According to HSE06 hybrid DFT, Sr2MnReO6 (P21/c) has a computed minimum direct band gap of 1.10 eV.